DFT results

compound  case  functional  result
gaseous Ge(OH)(OiPr)⁺  doublet, cation of: hydroxo(isopropoxo)germanium  ωB97X-D3(BJ)  Hirshfeld charge q(Ge) 0.79 e; net Hirshfeld charge of the hydroxide ligand 0.01 e; OiPr Hirshfeld charge 0.20 e; unpaired spin population on germanium from Hirshfeld analysis 0.51; Hirshfeld fragment spin population ρ_spin of the hydroxo ligand 0.17; integrated Hirshfeld spin density on the isopropoxy group 0.32
gaseous GeH2(NH3)⁻  doublet, in loosely held pieces, anion of: amminedihydridogermanium  ωB97X-D3(BJ)  Hirshfeld charge q(Ge) -0.57 e; unpaired spin population on germanium from Hirshfeld analysis 0.90
gaseous GeH⁻  triplet, anion of: germylidyne radical  ωB97X-D3(BJ)  Hirshfeld charge q(Ge) -0.80 e; Hirshfeld charge q(H) -0.20 e; unpaired spin population on germanium from Hirshfeld analysis 1.93; unpaired spin population on hydrogen from Hirshfeld analysis 0.07
gaseous GeCl4(NHMe2)⁻  doublet, anion of: tetrachloro(dimethylamine)germanium  ωB97X-D3(BJ)  Hirshfeld charge q(Ge) 0.25 e; min. signed Hirshfeld charge on one Cl atom -0.37 e; maximum Hirshfeld partial charge among the Cl atoms -0.25 e; Hirshfeld charge on the dimethylamine ligand 0.03 e; unpaired spin population on germanium from Hirshfeld analysis 0.38; lowest Hirshfeld spin population among the chlorine atoms 0.04
gaseous GeMe(NH2)⁺  doublet, cation of: amido(methyl)germanium  ωB97X-D3(BJ)  Hirshfeld charge q(Ge) 0.72 e; methyl ligand Hirshfeld charge q(Me) 0.17 e; Hirshfeld partial charge on the amido ligand 0.11 e; unpaired spin population on germanium from Hirshfeld analysis 0.69; Hirshfeld spin on the Me ligand 0.24; net spin population on the amido moiety in the Hirshfeld scheme 0.07
gaseous GeMe3(OSiMe3)⁺  doublet, cation of: trimethyl(trimethylsiloxy)germane  ωB97X-D3(BJ)  Hirshfeld charge q(Ge) 0.51 e; net Hirshfeld charge of each methyl (CH3) ligand -0.03 e; Hirshfeld charge on the trimethylsiloxo ligand 0.56 e; unpaired spin population on germanium from Hirshfeld analysis 0.00; Hirshfeld N_α − N_β for each methyl ligand 0; Hirshfeld spin population on the trimethylsiloxo ligand 0.99
gaseous Ge(OH)(hfac)⁺  doublet, cation of: (hexafluoroacetylacetonato)(hydroxo)germanium  ωB97X-D3(BJ)  Hirshfeld charge q(Ge) 0.73 e; net Hirshfeld charge of the hydroxide ligand -0.02 e; Hirshfeld charge on the hexafluoroacetylacetonato ligand 0.29 e; unpaired spin population on germanium from Hirshfeld analysis 0.64; Hirshfeld fragment spin population ρ_spin of the hydroxo ligand 0.19; Hirshfeld spin population on the hexafluoroacetylacetonato ligand 0.17
gaseous GeFBr3  name: tribromofluorogermane  ωB97X-D3(BJ)  Hirshfeld charge q(Ge) 0.42 e; Hirshfeld charge q(F) -0.22 e; per-atom Br Hirshfeld charge -0.07 e
gaseous GeMe2(tBu)⁻  singlet, anion of: (tert-butyl)dimethylgermanium  ωB97X-D3(BJ)  Hirshfeld charge q(Ge) -0.10 e; net Hirshfeld charge of each methyl (CH3) ligand -0.27 e; Hirshfeld partial charge of the t-Bu group -0.36 e
gaseous GeH3(iPr)  name: isopropylgermane  ωB97X-D3(BJ)  Hirshfeld charge q(Ge) 0.27 e; Hirshfeld charge on each terminal H atom bonded to the central Ge -0.07 e; iPr group charge (Hirshfeld) -0.06 e
gaseous Ge(OEt)2⁺  doublet, rearranged, cation of: diethoxogermanium  ωB97X-D3(BJ)  Hirshfeld charge q(Ge) 0.65 e; unpaired spin population on germanium from Hirshfeld analysis 0.03
gaseous GeMeI3  name: triiodo(methyl)germane  ωB97X-D3(BJ)  Hirshfeld charge q(Ge) 0.27 e; methyl ligand Hirshfeld charge q(Me) -0.03 e; per-atom I Hirshfeld charge -0.08 e
gaseous GeCl2  name: germanium dichloride  ωB97X-D3(BJ)  Hirshfeld charge q(Ge) 0.37 e; per-atom Cl Hirshfeld charge -0.19 e
gaseous GeH(NMe2)2⁺  singlet, cation of: bis(dimethylamido)hydridogermanium  ωB97X-D3(BJ)  Hirshfeld charge q(Ge) 0.65 e; Hirshfeld partial charge on the terminal hydrogen bound to the central germanium 0.02 e; Hirshfeld charge per dimethylamido ligand 0.16 e
gaseous Ge(OMe)2  name: dimethoxogermanium  ωB97X-D3(BJ)  Hirshfeld charge q(Ge) 0.40 e; q_Hirshfeld per OCH₃ ligand -0.20 e
gaseous GeF3Cl⁺  doublet, cation of: chlorotrifluorogermane  ωB97X-D3(BJ)  Hirshfeld charge q(Ge) 0.86 e; per-atom F Hirshfeld charge -0.12 e; Hirshfeld charge q(Cl) 0.49 e; unpaired spin population on germanium from Hirshfeld analysis 0.02; Hirshfeld spin population per F atom 0.00; unpaired spin population on chlorine from Hirshfeld analysis 0.97
gaseous GeF4(OMe2)  name: (dimethyl ether)tetrafluorogermanium  ωB97X-D3(BJ)  Hirshfeld charge q(Ge) 0.66 e; min. signed Hirshfeld charge on one F atom -0.25 e; maximum Hirshfeld partial charge among the F atoms -0.21 e; Hirshfeld charge on the dimethyl ether ligand 0.23 e
gaseous GeMe3(Me-amd)  name: (N,N'-dimethylacetamidinato)trimethylgermane  ωB97X-D3(BJ)  Hirshfeld charge q(Ge) 0.45 e; lowest sum of Hirshfeld atomic charges over one CH3 ligand -0.10 e; highest signed partial charge on one Me ligand (Hirshfeld partitioning) -0.09 e; Hirshfeld charge on the N,N'-dimethylacetamidinato ligand -0.15 e
gaseous GeMe2(tBu)  name: (tert-butyl)dimethylgermanium  ωB97X-D3(BJ)  Hirshfeld charge q(Ge) 0.27 e; net Hirshfeld charge of each methyl (CH3) ligand -0.10 e; Hirshfeld partial charge of the t-Bu group -0.08 e; unpaired spin population on germanium from Hirshfeld analysis 0.72; Hirshfeld N_α − N_β for each methyl ligand 0.08; Hirshfeld spin population on the tert-butyl ligand 0.11
gaseous GeMe2Et⁻  singlet, anion of: ethyldimethylgermanium  ωB97X-D3(BJ)  Hirshfeld charge q(Ge) -0.14 e; net Hirshfeld charge of each methyl (CH3) ligand -0.28 e; Hirshfeld partial charge on the ethyl (Et) ligand -0.30 e
gaseous Ge(OMe)4⁻  doublet, anion of: tetramethoxygermane  ωB97X-D3(BJ)  Hirshfeld charge q(Ge) 0.39 e; algebraically smallest sum of Hirshfeld atomic charges over one CH₃O ligand -0.37 e; max q_Hirshfeld(OMe ligand) -0.32 e; unpaired spin population on germanium from Hirshfeld analysis 0.53; lowest Hirshfeld spin population among the individual methoxo ligands 0.04; max. Hirshfeld spin population of one OCH3 group 0.20
gaseous GeMe2(OMe)⁺  singlet, cation of: methoxodimethylgermanium  ωB97X-D3(BJ)  Hirshfeld charge q(Ge) 0.76 e; net Hirshfeld charge of each methyl (CH3) ligand 0.11 e; Hirshfeld fragment charge of CH3O 0.00 e
gaseous GeCl3  name: trichlorogermyl radical  ωB97X-D3(BJ)  Hirshfeld charge q(Ge) 0.38 e; per-atom Cl Hirshfeld charge -0.12 e; unpaired spin population on germanium from Hirshfeld analysis 0.59; Hirshfeld spin population per Cl atom 0.14
gaseous GeClBr⁺  doublet, cation of: bromochlorogermylene  ωB97X-D3(BJ)  Hirshfeld charge q(Ge) 0.70 e; Hirshfeld charge q(Cl) 0.10 e; Hirshfeld charge q(Br) 0.20 e; unpaired spin population on germanium from Hirshfeld analysis 0.53; unpaired spin population on chlorine from Hirshfeld analysis 0.19; unpaired spin population on bromine from Hirshfeld analysis 0.27